DFT results

MgTaRuCo [F-43m], neutral Co-on-Mg antisite, 32-atom cell, from the pure elements by TM (remark: doubtful: it includes the strain energy of another functional's geometry) -> ΔEf 0.82 eV
AgRh₂Sc₃ [#123], neutral Sc vacancy (13-fold site), relative to the pure elements, supercell of 24 atoms by r2SCAN (remark: doubtful) -> ΔEf 2.58 eV
Al₄GaInP₆ [#156], neutral antisite Al on the In sublattice, relative to the pure elements, supercell of 48 atoms by MACE-MPA-0 (machine-learned potential) -> ΔEf -1.09 eV
Ge₁₀SiSn [#156], neutral Si vacancy, relative to the pure elements, supercell of 48 atoms by r2SCAN+rVV10 (remark: doubtful: a label or description may not fit the structure that was computed) -> ΔEf 2.24 eV
ordered Sn₀.₂₅Ge₀.₇₅ [#160], neutral Ge vacancy (site 4 of 6), supercell of 32 atoms, under germanium-rich conditions by r2SCAN+rVV10 -> ΔEf 2.59 eV
Ir₄Si₄Ta₃Zr [#6], neutral Ta vacancy (next to 6 Ir, 5 Si, 2 Ta and 2 Zr), relative to the pure elements, supercell of 24 atoms by r2SCAN -> ΔEf 3.00 eV
AlBiMg₂O₆ [#146], neutral Bi vacancy, relative to the pure elements, supercell of 40 atoms by SevenNet-0 (machine-learned potential) -> ΔEf 7.78 eV
AlAs₈BGa₆ [#6], neutral antisite B on the As sublattice (site 7 of 8), relative to the pure elements, supercell of 32 atoms by LDA (remark: doubtful: it includes the strain energy of another functional's geometry) -> ΔEf 2.74 eV